{"compound": "SnPbGe2", "space_group": "Pmn21", "system": "-3% equibiaxial strain in (001), other strain components zero", "method": "LAK", "density of states within about 0.2 eV of the Fermi level [states/eV per atom]": 0.036}
{"compound": "SrCdRuO4", "space_group": "I4mm", "method": "DFT (PBE)", "density of states within about 0.2 eV of the Fermi level [states/eV per atom]": 0.456, "spin polarisation near the Fermi level [%]": 11.41, "largest spin moment on one atom [μB]": 0.158}
{"compound": "TiMoN2", "space_group": "P3m1", "method": "DFT (PBE)", "density of states within about 0.2 eV of the Fermi level [states/eV per atom]": 0.523, "spin polarisation near the Fermi level [%]": -8.98, "largest spin moment on one atom [μB]": 0.221}
{"compound": "CrNbSe4", "system": "2D sheet, biaxial in-plane strain ε = -1.2%", "method": "revPBE", "density of states within about 0.2 eV of the Fermi level [states/eV per atom]": 0.252, "spin polarisation near the Fermi level [%]": 22.14, "largest spin moment on one atom [μB]": 2.824}
{"compound": "Pd2InAl3", "space_group": "Fmm2", "system": "+2% equibiaxial strain in (100), other strain components zero", "method": "DFT (PBEsol)", "density of states within about 0.2 eV of the Fermi level [states/eV per atom]": 0.412, "mean in-plane stress, positive in tension [GPa]": 4.527}
{"compound": "face-centered cubic Ru", "method": "rSCAN", "density of states within about 0.2 eV of the Fermi level [states/eV per atom]": 1.049, "mean Fermi velocity [10⁵ m/s]": 7.085, "shear modulus (Hill average) [GPa]": 192.6, "Young's modulus (Hill average) [GPa]": 484.4, "elastic constant C11 [GPa]": 502.9, "elastic constant C12 [GPa]": 247.7, "experimental value": "Ru (P63/mmc): Young's modulus 414 GPa (static); Ru (hcp, P63/mmc): shear modulus 173 GPa (298 K, annealed)"}
{"compound": "Be4TiV", "space_group": "F-43m", "system": "under biaxial strain of +0.8% in the (110) plane", "method": "DFT (PBEsol)", "density of states within about 0.2 eV of the Fermi level [states/eV per atom]": 0.750, "spin polarisation near the Fermi level [%]": -46.00, "largest spin moment on one atom [μB]": 1.349, "energy relative to the unstrained cell [meV/atom]": 1.002, "mean in-plane stress, positive in tension [GPa]": 2.456}
{"compound": "face-centered cubic Pb", "method": "DFT-LDA", "density of states within about 0.2 eV of the Fermi level [states/eV per atom]": 0.476, "mean Fermi velocity [10⁵ m/s]": 14.78, "shear modulus (Hill average) [GPa]": 9.38, "Young's modulus (Hill average) [GPa]": 26.40, "elastic constant C11 [GPa]": 52.96, "elastic constant C12 [GPa]": 44.86, "experimental value": "shear modulus 5.59 GPa (fcc), Young's modulus 16 GPa, C11 48 GPa (single crystal, 298 K), C12 42.31 GPa (fcc, single crystal, 296 K)"}
{"compound": "SnCuO2", "system": "2D sheet, uniaxial Δa/a0 = +1.6%, with a the shortest lattice vector", "method": "DFT (PBE)", "remark": "doubtful", "density of states within about 0.2 eV of the Fermi level [states/eV per atom]": 0.236}
{"compound": "Pd2GeSi", "space_group": "P21", "method": "DFT-LDA", "density of states within about 0.2 eV of the Fermi level [states/eV per atom]": 0.292}
{"compound": "Heusler VFe2Al", "method": "DFT (PBE)", "remark": "doubtful", "density of states within about 0.2 eV of the Fermi level [states/eV per atom]": 0.082}
{"compound": "Ag2CoBi", "space_group": "Fm-3m", "method": "DFT-LDA", "remark": "doubtful", "density of states within about 0.2 eV of the Fermi level [states/eV per atom]": 1.335, "mean Fermi velocity [10⁵ m/s]": 1.925, "spin polarisation near the Fermi level [%]": -76.75}